Compound & Symmetry & Functional & Result \\
\hline
La₂Mn₃Cu₉As₇ & P-6, hexagonal & r2SCAN & volume-normalized absorption cross section of a small nanosphere in water (400–700 nm) 12 μm²/μm³; volume-normalized absorption cross section of a small nanosphere in water (700–1350 nm) 2.7 μm²/μm³ \\
HfPt₂Ag & I4/mmm, tetragonal & r2SCAN & Hf 5d orbital occupancy per atom 3.0; centre of gravity of the occupied Hf 5d states with respect to the Fermi energy -3.42 eV; Pt 5d orbital occupancy per atom 9.0; centre of gravity of the occupied Pt 5d states with respect to the Fermi energy -3.62 eV; Ag 4d orbital occupancy per atom 9.7; centre of gravity of the occupied Ag 4d states with respect to the Fermi energy -5.42 eV \\
C₂₀H₁₈N₂O₈ & P-1, triclinic & r2SCAN+rVV10 shifted to the HSE06 gap & refractive index at 589 nm for light polarized at 31° to a 1.51; refractive index at 589 nm in a direction 16° from the b axis 1.89; index of refraction at 589 nm for light polarized 18° from the c-axis 2.38 \\
Ba₂AgHfS₅ & Cmc2₁, orthorhombic & r2SCAN+rVV10 & mean Bader effective charge QB of Ag 0.43 e; mean Bader effective charge QB of Ba 1.47 e; mean Bader effective charge QB of Hf 2.26 e; mean Bader effective charge QB of S -1.13 e \\
La₂Pd₄Ge₃Sb & P-4m2, tetragonal & r2SCAN & theoretical bandgap 0.0 eV \\
Na6Mn3Cl14 & P3 & r2SCAN+U+rVV10 & asymptotic Curie temperature 1.4 K \\
Ti₄V₉ & R-3m, rhombohedral & r2SCAN & Fermi-level DOS projected onto Ti 3d orbitals (per eV per Ti atom) 1.47; Fermi-level DOS projected onto V 3d orbitals (per eV per V atom) 1.30 \\
Rb₅NaF₆ & C2/m, monoclinic & r2SCAN & Rb 4p orbital occupancy per atom 6.0; VBM-referenced center of mass of the occupied Rb 4p partial DOS -7.39 eV; F 2p orbital occupancy per atom 5.8; VBM-referenced center of mass of the occupied F 2p partial DOS -0.35 eV \\
C₈H₁₄N₂O₅ & Cc, monoclinic & r2SCAN+rVV10 & V/N 8 A^3/atom \\
CuAg₃Au₂ & P-1, triclinic & r2SCAN & ⟨V_Bader⟩(Cu) 12.5 Å³; ⟨V_Bader⟩(Ag) 16.1 Å³; ⟨V_Bader⟩(Au) 18.9 Å³ \\
CsRb₂CaCl₅ & Immm, orthorhombic & r2SCAN+rVV10 & energy above hull (E_hull) 24 meV per atom; E_coh per atom 3.73 eV/atom; density 2.81 g/cm3 \\
Ti₂FeCoRh₂Al₂ & P-4m2, tetragonal & r2SCAN & ⟨V_Bader⟩(Ti) 9.0 Å³; ⟨V_Bader⟩(Fe) 15.4 Å³; ⟨V_Bader⟩(Co) 15.3 Å³; ⟨V_Bader⟩(Rh) 22.1 Å³; ⟨V_Bader⟩(Al) 6.2 Å³ \\
K6Na14MgTl18 & Pm-3 & r2SCAN & dE_g/dP 0.5 meV/GPa; theoretical change in band gap per unit volumetric strain -0.01 eV; modulus of hydrostatic compression 18.9 GPa \\
ZrNbGe & Pnma & r2SCAN & wavelength at the reflectance minimum 400 nm; reflectance R(λ_dip) 45 % \\
Rb₂Ac₂USe₆ & C2/m, monoclinic & r2SCAN+rVV10 & size of the spin moment per uranium atom with spin-orbit interaction included 1.87 μ_B \\
MnTiO₄ & Cccm, orthorhombic & HSE06 & max. abs. magnetic moment per Mn atom (within atomic spheres) 2.61 μ_B \\